{"compound": "EuB4O7 (europium(II) tetraborate)", "space_group": "Pmn2_1", "system": "600 K", "method": "r²SCAN", "cubic force at classical thermal amplitudes (% of harmonic)": 15, "percentage contribution of four-phonon processes to the scattering of heat-carrying phonons": 9, "100 × κ_C/(κ_P + κ_C)": 14}
{"compound": "BiSrBS4", "space_group": "C2/m", "system": "conduction-band electrons", "method": "r2SCAN + spin-orbit coupling", "Seebeck coefficient α for a doping density of 1e+18/cm³ at 600 K [μV/K]": -692, "Seebeck coefficient α for a doping density of 1e+19/cm³ at 600 K [μV/K]": -494, "Seebeck coefficient α for a doping density of 1e+20/cm³ at 600 K [μV/K]": -296, "Seebeck coefficient α for a doping density of 1e+21/cm³ at 600 K [μV/K]": -110}
{"compound": "defect chalcopyrite cadmium indium telluride", "space_group": "I-4", "method": "HSE06 + spin-orbit coupling", "thermopower S (undoped, T = 900 K) [μV/K]": -429}
{"compound": "LiPr2C2N4F3", "space_group": "C2/c", "system": "300 K", "method": "r²SCAN", "phonon frequency below which 50% of the heat is carried [cm^-1]": 59, "phonon frequency below which 90% of the heat is carried [cm^-1]": 129}
{"compound": "SrHfSiO5", "space_group": "C2/c", "system": "holes", "method": "r2SCAN + spin-orbit coupling", "Seebeck coefficient α for a doping density of 1e+18/cm³ at 900 K [μV/K]": 789, "Seebeck coefficient α for a doping density of 1e+19/cm³ at 900 K [μV/K]": 590, "Seebeck coefficient α for a doping density of 1e+20/cm³ at 900 K [μV/K]": 392, "Seebeck coefficient α for a doping density of 1e+21/cm³ at 900 K [μV/K]": 192}
{"compound": "AsSBr", "space_group": "P2_1/c", "method": "r2SCAN+rVV10", "As-projected mean phonon frequency [cm^-1]": 161, "S-projected mean phonon frequency [cm^-1]": 244, "Br-projected mean phonon frequency [cm^-1]": 98}
{"compound": "kesterite SnBeCu2Se4", "method": "r²SCAN", "root-mean-square displacement of copper along the c axis at 298 K [Å]": 0.126, "298 K rms displacement ⟨u_⊥c²⟩^(1/2) of copper atoms [Å]": 0.126, "root-mean-square displacement of beryllium along the c axis at 298 K [Å]": 0.106, "298 K rms displacement ⟨u_⊥c²⟩^(1/2) of beryllium atoms [Å]": 0.108, "root-mean-square displacement of tin along the c axis at 298 K [Å]": 0.092, "298 K rms displacement ⟨u_⊥c²⟩^(1/2) of tin atoms [Å]": 0.095}
{"compound": "silver tantalum selenide Ag3TaSe4", "space_group": "P-43m", "method": "r²SCAN", "remark": "signs depend on the cell's orientation", "second harmonic generation (SHG) coefficient d14 [pm/V]": -3.03}
{"compound": "BN (boron nitride)", "space_group": "P-6m2", "system": "mobile holes (h⁺)", "method": "HSE06 + spin-orbit coupling", "Seebeck coefficient α for a doping density of 1e+18/cm³ at 600 K [μV/K]": 776, "Seebeck coefficient α for a doping density of 1e+19/cm³ at 600 K [μV/K]": 578, "Seebeck coefficient α for a doping density of 1e+20/cm³ at 600 K [μV/K]": 379, "Seebeck coefficient α for a doping density of 1e+21/cm³ at 600 K [μV/K]": 180}
{"compound": "Rb2Hf3OF12", "space_group": "R-3m", "method": "r²SCAN", "one-dimensional r.m.s. amplitude of vibration of rubidium atoms at 298 K [Å]": 0.140, "one-dimensional r.m.s. amplitude of vibration of hafnium atoms at 298 K [Å]": 0.068, "one-dimensional r.m.s. amplitude of vibration of oxygen atoms at 298 K [Å]": 0.080, "one-dimensional r.m.s. amplitude of vibration of fluorine atoms at 298 K [Å]": 0.104}
{"compound": "Mg3BN3 (magnesium boronitride)", "space_group": "P6_3/m", "system": "300 K", "method": "r²SCAN", "phonon frequency below which 50% of the heat is carried [cm^-1]": 109, "phonon frequency below which 90% of the heat is carried [cm^-1]": 266}
{"compound": "lithium terbium oxide LiTbO2", "space_group": "Pnma", "method": "r²SCAN", "lattice vibrational free energy at 50 K [meV/atom]": 62, "lattice vibrational free energy at 100 K [meV/atom]": 60, "lattice vibrational free energy at 200 K [meV/atom]": 51, "lattice vibrational free energy at 298 K [meV/atom]": 34, "lattice vibrational free energy at 600 K [meV/atom]": -54, "lattice vibrational free energy at 1000 K [meV/atom]": -228}